First-principles data

GaTaC2 in P63mc; r2SCAN; conduction-band effective mass: 0.56 m_0
Mg2SnSiSb4 in I-4; PBEsol (remark: doubtful); conduction-band effective mass: 0.32 m_0
Al$_3$InO$_6$ in Cm, in the InGa$_3$O$_6$ lattice; RPBE; conduction-band effective mass: 0.31 m_0
alpha-rhombohedral B, -2.4% biaxial strain parallel to (10$\bar{1}$0), zero out-of-plane strain; r2SCAN (remark: doubtful); conduction-band effective mass: 1.60 m_0 [experiment: unstrained B (β-rhombohedral, R-3m): electron mass = 4.5 m_e]